compound  space group  case  functional  remark  ΔE$_{sub}$ [eV]
ordered GaTe$_{0.125}$Se$_{0.625}$S$_{0.25}$  Pm  lead-for-gallium substitution (site 1 of 8), 1/32 substitution  MACE-MPA-0+D3(BJ) (machine-learned potential)  -  1.27
zinc-blende HgSe  F$\bar{4}$3m  calcium-for-mercury substitution, 1/16 substitution  r2SCAN  -  -3.31
V$_5$Se$_4$  I4/m  copper-for-vanadium substitution (7-fold site), 1/15 substitution  PBEsol  -  1.33
ScPd$_6$Sb  P4/mmm  arsenic-for-antimony substitution, 1/4 substitution  PBEsol  -  0.93
MnFe$_2$Si  Fm$\bar{3}$m  arsenic-for-iron substitution, 1/16 substitution  PBEsol  -  2.73
ordered Zr$_{0.25}$Ti$_{0.75}$V$_2$  P3m1  iron-for-vanadium substitution (site 1 of 4), 1/24 substitution  MACE-MPA-0 (machine-learned potential)  -  -1.03
MgRhCo2C  Pmmm  Li substituting for Mg, 1 in 6  r2SCAN  -  0.71
ordered In$_{0.125}$Ga$_{0.875}$P  R3m  tellurium-for-phosphorus substitution (site 3 of 8), 1/24 substitution  OFR2  doubtful: it includes the strain energy of another functional's geometry  1.55
rhombohedral CdSnO$_3$  -  phosphorus-for-cadmium substitution, 1/8 substitution  r2SCAN+rVV10  -  2.29
CdO  P3m1  Zn substituting for Cd (site 2 of 6), 1 in 24  r2SCAN  -  -0.73
SrCu$_4$As$_2$  P4$_2$/mnm  magnesium-for-copper substitution, 1/16 substitution  PBEsol  -  -0.52
BaZrGeO5  C2/c  Bi substituting for Ge, 1 in 4  HSE06  -  4.04
Mg$_2$Ga  P$\bar{6}$2m  tin-for-magnesium substitution (13-fold site), 1/18 substitution  PBEsol  -  0.26
Zn$_3$Si$_3$WO$_{12}$  R3  gallium-for-zinc substitution, 1/6 substitution  PBEsol  -  1.07
Al$_2$PBi  I$\bar{4}$2d  tellurium-for-phosphorus substitution, 1/8 substitution  AM05  doubtful: it includes the strain energy of another functional's geometry  1.10
D019 MoIr$_3$  -  copper-for-iridium substitution, 1/18 substitution  SevenNet-0 (machine-learned potential)  -  0.79
In$_5$Ga$_2$As$_7$  Cm  germanium-for-gallium substitution (site 1 of 2), 1/6 substitution  PBEsol  doubtful  0.84
SrCa$_2$Te$_3$  P$\bar{3}$m1  iodine-for-tellurium substitution (next to 3 Ca and 3 Sr), 1/12 substitution  optPBE-vdW  doubtful: it includes the strain energy of another functional's geometry  0.65
K4PtP2  R-3m  Ba substituting for K (6-fold site), 1 in 16  SG4  doubtful: it includes the strain energy of another functional's geometry  -1.33
ordered LaIr$_2$As$_{0.5}$P$_{1.5}$  P$\bar{4}$m2  germanium-for-arsenic substitution, 1/4 substitution  r2SCAN  -  0.13
Ag6SiSO8  I41/amd  Cu substituting for Ag (5-fold site), 1 in 12  r2SCAN+D3(BJ)  -  -0.35
Al$_2$BAs$_3$  I$\bar{4}$m2  zinc-for-boron substitution, 1/5 substitution  LDA  doubtful: it includes the strain energy of another functional's geometry  -1.42
Hg3Zn5S6Se2  P3m1  Au substituting for Hg (site 3 of 3), 1 in 9  r2SCAN+SOC  doubtful: it includes the strain energy of another functional's geometry  0.81
zircon-type BiVO$_4$  -  hafnium-for-bismuth substitution, 1/6 substitution  r2SCAN+D3(BJ)-ATM  -  -5.07